Simulation summary

## 4H-silicon carbide, complex formed by substitutional gallium on the silicon site and a carbon-on-silicon antisite defect (GaSi–CSi), 4H polytype, charge 0, spin 1/2, on the hexagonal site of Si and the quasi-cubic site of Si, about Cs symmetry, nucleus: C with 1 C at 1.59 Å, 2 Si at 1.93 Å and 1 Ga at 2.20 Å, with the most spin
PBEsol on HSE06 geometries results
A_iso(¹³C): 24.8 MHz
axial component b of the carbon-13 hyperfine tensor (A∥ = a + 2b): 24.8 MHz
integrated spin magnetization in the atom's Voronoi volume: 0.261 electrons

## cubic diamond (carbon), complex formed by a native carbon interstitial and a germanium substitutional (C_i–Ge_C), charge -1, spin 1/2, about Cs symmetry, nucleus: C with 4 C at 1.50 to 1.56 Å, 2.17 Å from the atom with the most spin, mean of 2 alike
r²SCAN on HSE06 geometries results
remark: in a test radical the isotropic part was over 25% off the all-electron value
A_iso(¹³C): 46.2 MHz
axial component b of the carbon-13 hyperfine tensor (A∥ = a + 2b): 3.77 MHz